Calculated properties

## gas-phase dissociation W(NMe2) → W + NMe2
r²SCAN-D4//ωB97X-D3(BJ) results
remark: not checked against measurements; includes a large, rough spin-orbit shift; a ground state's spin is unsure
BDE(0 K): 3.01 eV